Computed values

formula; symmetry; method; formation energy ΔEcp relative to the most competing phases [meV/atom]; D(EF) [per eV per atom]
Mn2AsP; Pmma; DFT (r2SCAN); 37; 0.43